Simulation summary

- WMoSeTe3 (P3m1), +1.5% shear strain between [11-20] and [1-100]: HSE06@PBE calculated smallest direct gap 1.538 eV
- terbium iridium silicide (TbIrSi2) (Immm): DFT-PBE net magnetic moment μ 1.50 μB/atom
- matlockite PbFCl, +3% (001) biaxial strain: DFT (LDA) directionally averaged hole effective mass (harmonic mean) 1.479 m_e
- HfSiZr2O8 (I-42m): MACE-MPA-0 (machine-learned potential) GH 30.04 GPa, isotropic Young's modulus in the Voigt–Reuss–Hill (VRH) scheme 86.11 GPa, elastic constant C11 335.7 GPa, elastic constant C12 212.4 GPa, elastic constant C13 132.9 GPa, elastic constant C33 318.3 GPa
- tungsten sulfide (WS2), freestanding sheet: DFT-PBE in-plane ⟨Y2D⟩ 144.8 N/m
- Fe2CoPt2Cu3 intermetallic (Pmm2): PET-OMat-S (machine-learned potential) formation energy -0.05 eV per atom
- lithium gold antimonide (LiAuSb) (P4/nmm): PET-OMAD-S (machine-learned potential) atomic volume 21.9 Å3/atom
- fluorite HfO2: SCAN (remark: doubtful) lowest ω_opt(Γ) (< 0 if imaginary) 232.3 cm⁻¹
- Tl12NFBr8 (P4/m), +4.5% shear strain between [001] and [100]: DFT-PBE calculated band gap 1.06 eV
- ordered Fe2As0.5P0.5 (P4mm), -2.4% (001) biaxial strain: DFT-PBEsol atomic volume 11.2 Å3/atom
- Sn2TaSe3Te3 (P3m1): optB88-vdW atomic volume 28.0 Å3/atom
- ZrSnS2Se2 (P3m1), +2% uniaxial deformation along [1-100]: DFT (LDA) (remark: doubtful: the gap is so narrow that the bands may be inverted) directionally averaged hole effective mass (harmonic mean) 0.474 m_e
- ordered HfGe0.5Si0.5O4 (I-4): mBJ calculated smallest direct gap 6.537 eV
- Be2TaVGa2 (P-6m2): DFT-PBEsol atomic volume 12.6 Å3/atom
- InCuO (Cmme): DFT-r2SCAN (remark: doubtful: it relaxed to a cell whose proportions differ from the given one's by over 8%) atomic volume 17.8 Å3/atom
- CdI2-type HfS2, -1% (0001) biaxial strain: PBE+D3(BJ) elastic strain energy 2.815 meV per atom, average in-plane stress (tensile positive) -1.764 GPa
- ScGaN2 (P4/mmm), on the lattice of ScInN2: PET-OMat-S (machine-learned potential) K0 105 GPa
- CuPt-ordered In0.5Ga0.5P (R3m), +1.5% (0001) biaxial strain: PBE+D3(BJ) effective mass of electrons 0.07 m_e; vs experiment: In0.5Ga0.5P (partially ordered, R3m): electron mass = 0.08 m_e (film, from linear shift of interface free-electron to acceptor line in GaAs/In0.5Ga0.5P heterostructure, magneto-photoluminescence)
- MoReS2Se2, freestanding sheet: DFT-PBE calculated band gap 0.00 eV
- Sn2CdTe3 (P-3m1): PET-MAD-S 1.6 (machine-learned potential) atomic volume 31.0 Å3/atom
- InAgSi2O6 (I-42m): SevenNet-0 (machine-learned potential) atomic volume 9.4 Å3/atom
- TlGaBi2 intermetallic (P4/mmm), -0.8% uniaxial deformation along [100]: LAK (remark: doubtful) avg. Fermi velocity vF 6.335 10⁵ m/s
- α-Si3N4 (P31c), -1.5% biaxial strain in the (0001) plane: GFN1-xTB (tight binding) directionally averaged hole effective mass (harmonic mean) 2.452 m_e
- manganese oxide (MnO) (R-3m), +1% uniaxial deformation along [11-20]: SCAN directionally averaged hole effective mass (harmonic mean) 0.833 m_e, largest on-site spin moment 4.434 μ_B; vs experiment: unstrained MnO (NaCl type, rhombohedrally distorted, R-3m): ordered moment = 4.7 μB (for Mn)
- ordered Sn0.25Si0.75C (P-43m), -1% uniaxial deformation along [111]: GFN1-xTB (tight binding) atomic volume 11.6 Å3/atom
- In3As2Sb (Cm): DFT-r2SCAN atomic volume 30.7 Å3/atom
- AgInPCl (P3m1): DFT-PBEsol (remark: without LO-TO splitting) highest Γ-point phonon frequency 338 cm⁻¹
- barium hafnium zirconium oxide (Ba3HfZr2O9) (P4/mmm): DFT-r2SCAN effective mass of electrons 0.53 m_e
- sodium yttrium fluoride (NaYF4) (R-3m), +0.5% uniaxial deformation along [0001]: rVV10 atomic volume 14.1 Å3/atom
- α-KHF2 (I4/mcm): GW (G0W0@PBE) calculated smallest direct gap 10.98 eV
- potassium aluminum telluride (KAlTe2) (I4/mcm), -1% (001) biaxial strain: GLLB-SC calculated smallest direct gap 3.246 eV
- tantalum niobium chromium nitride (TaNbCrN3) (Imm2): DFT (LDA) (remark: doubtful: it includes the strain energy of another functional's geometry) formation energy -1.13 eV per atom